First-principles data

MgSc2HfO6 [R-3] | PBEsol | directionally averaged long-wavelength refractive index: 2.036 | optical anisotropy Δn (ne − no): -0.349
HfSnSi2O8 [I-4m2] | PBEsol | directionally averaged long-wavelength refractive index: 2.006 | optical anisotropy Δn (ne − no): 0.036
Ca2SSe [R-3m], (0001)-plane biaxial strain: -0.75% | PBEsol | directionally averaged long-wavelength refractive index: 2.361 | optical anisotropy Δn (ne − no): -0.002
Ga2AlP2As [Cm] | PBEsol | directionally averaged long-wavelength refractive index: 3.246